First-principles data

formula; space group; case; theory; remark; result
amorphous indium-gallium oxide (1:5 In:Ga); -; "O atom (bonded to 4 Ga; 2.51 Å from the defect) at an O vacancy with two H 4.2 and 7.2 Å away (charge +2; as one H on metal and a hydroxyl; the missing O was bonded to 3 Ga; the metals nearest to the vacant site are Ga at 1.9 Å, Ga at 2.2 Å, Ga at 2.3 Å, Ga at 3.0 Å and Ga at 3.0 Å)"; HSE06 on r2SCAN geometries; "such values missed their lab check; a learned potential made the glass"; nuclear quadrupole coupling constant C_Q of ¹⁷O -2.78 MHz
a-InGaZnO (In:Ga:Zn = 10:1:1); -; "O atom (neighbours In at 2.16 Å (which has 6 O), In at 2.16 Å (6 O), In at 2.18 Å (6 O), In at 2.19 Å (5 O); 3.65 Å from the defect) at an O vacancy (charge +2; the missing O was bonded to 2 In and 1 Ga; nearest metals Ga at 2.1 Å, In at 2.4 Å, In at 2.4 Å, Zn at 2.9 Å and In at 3.5 Å)"; r²SCAN; "not checked against measurements; a learned potential made the glass; without the cell's charged background, about 0.2 eV higher per unit of positive charge; with the core hole its sign may differ"; "initial-state oxygen 1s core-electron binding energy minus its mean value in the film without defects -0.22 eV; initial-state oxygen 1s core-electron binding energy minus that of the same atom without the defect -0.56 eV"
gaseous CF3CH=CF2; -; name: 1,1,3,3,3-pentafluoropropene; G0W0@ωB97X-D3(BJ)//ωB97X-D3(BJ); not checked against measurements; "binding energy of occupied level 16 counted down from the HOMO, degenerate levels counted once 39.2 eV; binding energy of occupied level 17 counted down from the HOMO, degenerate levels counted once 41.1 eV"
amorphous indium-zinc oxide (1:5 In:Zn); -; "11 O atoms (those within 4 Å of the defect) at interstitial H (charge -1; as H on metal; nearest metals Zn at 1.7 Å, In at 1.9 Å, In at 2.8 Å, Zn at 2.8 Å and Zn at 2.9 Å)"; r²SCAN; "not checked against measurements; a learned potential made the glass; usually not the lowest form at this charge; without the cell's charged background, about 0.2 eV higher per unit of positive charge"; mean initial-state O 1s core-level shift (CLS) in binding energy vs. the same atoms without the defect -0.14 eV
a-InGaZnO (In:Ga:Zn = 1:4:1); -; "O vacancy holding one H (charge 0; as H on metal; the missing O was bonded to 3 Ga; nearest metals Ga at 1.8 Å, Ga at 2.1 Å, Ga at 2.3 Å, Zn at 2.8 Å and Ga at 3.1 Å)"; r²SCAN; "not checked against measurements; a learned potential made the glass; this form is never the stable one in HSE06"; "root-mean-square width of the entire electron spin resonance spectrum arising from indium, gallium and hydrogen hyperfine interactions 172.3 mT; root-mean-square width of the entire electron spin resonance spectrum arising from indium, gallium and hydrogen hyperfine interactions (neglecting the nucleus that broadens it most) 18.9 mT; fractional spin participation ratio in a supercell of approximately 170 atoms 0.019"
amorphous indium-zinc oxide (5:1 In:Zn); -; "In atom (bonded to 6 O; 3.83 Å from the defect) at interstitial H (charge -1; as H on metal; nearest metals In at 1.8 Å, In at 2.3 Å, In at 2.4 Å, In at 3.6 Å and In at 3.7 Å)"; HSE06 on r2SCAN geometries; "such values missed their lab check, which had only other elements; a learned potential made the glass; usually not the lowest form at this charge; includes a lasting rearrangement of the glass"; C_Q (e²qQ/h) of ¹¹⁵In 128 MHz
a free-standing (210) film of 12 cation layers cut from antipolar orthorhombic (Pbca) ZrO2; -; indexed on a 10.1 × 5.3 × 5.1 Å cell, bare; one-shot HSE06 on r2SCAN+rVV10 orbitals and geometries; "this method missed its lab check; the k-mesh can miss a band edge"; average bulk-referenced IP of the two surfaces 7.01 eV
MeCpH* on Rh(100); -; MeCpH: 1-methylcyclopentadiene; RPBE//rev-vdW-DF2; the same calculation in rev-vdW-DF2 missed its lab check; "adsorption energy, with more negative values meaning stronger binding -0.94 eV; formation energy w.r.t. CH₄(g) + H₂(g) 6.19 eV"
CdTe; F-43m; interstitial Na at the perfect screw dislocation, Burgers vector 1/2⟨110⟩, line along ⟨110⟩, core structure: shuffle set, in the middle of a six-membered ring, one defect per 18.5 Å of line; dielectric-dependent r2SCAN hybrid on r2SCAN geometries; "the same calculation in r2SCAN missed its lab check in Si; the core shifts or is rebuilt, so it depends on the defects' spacing"; defect–dislocation interaction energy at defect charge q = +1, with attraction counted as positive 0.26 eV
an extra Ga atom in amorphous Ni60Nb40; -; relaxed from the largest voids, mean over sites; r²SCAN; a learned potential made the glass; "Q_B(Ga) at the TS of the lowest-E_a hop -0.11 e; volume assigned to gallium by Bader partitioning at the transition state of the lowest-activation-energy hop 13.6 Å^3; Ga magnetic moment at the saddle point of the easiest hop 0 μ_B; nearest-neighbor distance of Ga at the saddle point of the lowest-barrier hop 2.26 Å"
rutile-structured SnO₂(110) after surface fluorination to 9.3 F/nm²; -; reaction Sn* + 4 F* + CO(g) → Sn vacancy + SnF4(CO)(g) at a top Sn atom (originally bonded to 5 O and 1 F), periodic surface cell, 1.29 nm² in area; HSE06-D3(BJ)//r2SCAN+rVV10; "not checked against measurements; sensitive to the slab's thickness"; overall reaction energy per atom removed 5.45 eV
RhCl(CO)₂* → RhCl(CO)* + CO* on CH₃CH(CH₂)CH₃-precovered (3.0 nm⁻²) Al/Rh-terminated RhAl(110); -; slab area 1.01 × 10⁻¹⁴ cm² per cell; r2SCAN+rVV10//rev-vdW-DF2; the same calculation in rev-vdW-DF2 missed its lab check on clean surfaces' barriers; "reaction barrier measured from the adsorbed reactant 0.43 eV; apparent activation barrier, referenced to the gas-phase reactant -3.28 eV; change in transition-state energy from the clean surface, with both energies relative to the gas 0.21 eV"
bare Cu(111) surface; -; one impact of a neutral 5 eV Cl atom, target at 0 K, bombarded at normal incidence, line of incidence 0.71 and 1.90 Å from two Cu atoms in the top surface plane, depth zero at the highest host atom, negative on the vacuum side; r2SCAN molecular dynamics; one trajectory, not a mean; "projectile nearest-neighbour distance after 70.9 fs 2.33 Å; projectile nearest-neighbour distance after 87.8 fs 2.67 Å; projectile nearest-neighbour distance after 166.3 fs 2.14 Å; projectile nearest-neighbour distance after 261.7 fs 2.04 Å; projectile nearest-neighbour distance after 382.4 fs 2.07 Å; projectile nearest-neighbour distance after 495.4 fs 2.33 Å"
cubic Al₃Sc (scandium trialuminide); Pm3̄m; L1_2 structure, uniaxial compression along [100], all other stress components relaxed; r²SCAN; -; "min. Al-Sc distance at max. stress (neighbors defined at zero strain) 2.78 Å; maximum Al–Sc bond length at peak stress (bonds as defined in the unstrained crystal) 2.99 Å; minimum Al–Al distance at maximum stress among atoms that are neighbors in the unstrained crystal 2.78 Å; maximum Al-Al distance at maximum stress among pairs that are neighbors at zero strain 2.99 Å"
MgZnO₂ (Pmc2₁) with 3.12% Nb on the Mg site, 6.6×10²⁰ Nb atoms/cm³; -; periodically doped ordered alloy, neutral impurities, r2SCAN cell parameters from before doping, excluding SOC; TASK on r2SCAN geometries; not checked against measurements; "mean energy of the majority-spin Nb d level in the conduction band above the valence band edge 5.54 eV; E_min(Nb d, majority spin, CB) − E_VBM 5.30 eV; top of the spin-majority Nb d-derived band in the CB, measured from the VBM 6.15 eV; occupation of the majority-spin Nb d level in the conduction band 0.0 %; fraction on Nb of the Nb d level in the majority-spin conduction band 60 %"
amorphous In-Ga oxide (In:Ga = 2:1); -; "O atom (bonded to 3 In and 1 Ga; 3.59 Å from the defect) at interstitial H (charge +1; as a hydroxyl; nearest metals In at 2.3 Å, Ga at 2.4 Å, Ga at 2.7 Å, In at 3.0 Å and In at 3.2 Å)"; LAK on r2SCAN geometries; "such values missed their lab check; a learned potential made the glass"; nuclear quadrupole coupling constant C_Q of ¹⁷O -1.99 MHz
silicon vacancy near the interface between SiO₂ and Si₀.₇₅Ge₀.₂₅(110) strained to the Si lattice; -; depth in Si₀.₇₅Ge₀.₂₅ = 2.9 Å relative to interface 1, first-shell neighbours 2×Ge, 2×Si; HSE06; "one site in one model; one charge is only metastable; includes a wider rearrangement of the stack; its rebonding leaves an atom further out short of a bond; not converged with the cell's size; this method missed its lab check"; "thermodynamic charge transition level ε(+1/0) referenced to the Si₀.₇₅Ge₀.₂₅ valence band maximum -0.21 eV; energy from the +1/0 defect transition level up to the Si₀.₇₅Ge₀.₂₅ CBM 1.10 eV; defect level (+1/0) above E_V of a-SiO₂ 3.61 eV; E_C − E_t (+1/0, a-SiO₂) 3.87 eV"
Hf₀.₅Zr₀.₅O₂ (orthorhombic) between two W(001) contacts; -; "Hf atom (bonded to 3 O at 2.03 to 2.10 Å, 2 W at 3.12 to 3.29 Å and 1 Hf at 3.39 Å; 2.3 Å from the defect's centre; 2.1 Å into the orthorhombic Hf0.5Zr0.5O2 from the electrode's outer plane that the polarization points towards) at an O vacancy (4.1 Å into the orthorhombic Hf0.5Zr0.5O2 from the electrode's outer plane that the polarization points towards) in a stack"; LAK ΔSCF on r2SCAN geometries; "atoms' shifts narrowly missed their lab check; one small model of the interface; the oxide's binding energies are probably too high"; Hf 4f binding-energy shift from gaseous HfF₄ (Fermi-level reference for the solid, vacuum-level reference for the gas) -9.64 eV
Zr(cyclo[CCHCHCHCH])(CH3)2Cp adsorbed on Al-terminated D023-ZrAl3(110); -; -; rev-vdW-DF2; -; "q_ads (Bader) -0.95 e; work-function difference between the surface with and without the adsorbate, one adsorbate per 2.45 nm² -0.23 eV; highest adsorbate normal-mode frequency (harmonic approximation) 3156 cm^-1"
gaseous MgCl(NHtBu); -; name: (tert-butylamido)chloromagnesium; CCSD(T)//ωB97X-D3(BJ); not checked against measurements; "vertical IE 8.19 eV; adiabatic ionization potential 7.93 eV; adiabatic electron affinity E_ea 0.67 eV; vertical detachment energy of the anion 1.37 eV"
c-boron nitride; -; interstitial H atom (Hᵢ), net charge -1 e; r2SCAN + T-matrix; "not checked against measurements; the defect's scattering is probably a little low; a charged defect's resonance can depend on the cell's size"; lowest frequency of resonant phonon scattering, identified from phase shifts, sharp or broad 10 THz
excess Sc atom in non-crystalline Si₂N₂O; -; q = +1 e, averaged over the simulation cells; PBEsol on r2SCAN geometries; "not checked against measurements; a learned potential made the glass; a lower path may be missing; the guest binds to a flaw of the glass in some cells; the glass settles at the lowest site, which raises the barrier"; ΔE‡ for 10 Å migration from the lowest-energy site 3.56 eV
amorphous indium-gallium oxide (1:2 In:Ga); -; "Ga atom (bonded to 4 O; 3.85 Å from the defect) at an O vacancy (charge +2; the missing O was bonded to 3 Ga; nearest metals Ga at 1.8 Å, Ga at 2.1 Å, Ga at 2.8 Å, In at 3.1 Å and Ga at 3.5 Å)"; r²SCAN; "not checked against measurements; a learned potential made the glass; without the cell's charged background, about 0.2 eV higher per unit of positive charge; with the core hole its sign may differ"; "initial-state gallium 1s core-electron binding energy minus its mean value in the film without defects 0.12 eV; initial-state gallium 1s core-electron binding energy minus that of the same atom without the defect 0.18 eV"
tungsten on the gallium site with added fluorine near the interface of a-HfO₂ on a-InGaZnO₄; -; 1.4 Å from interface 1 on the amorphous InGaZnO₄ side; HSE06; one site in one model; "integrated spin density in charge state +1 1 μ_B; max. Hirshfeld spin per atom (W, q = +1) 0.76 μ_B"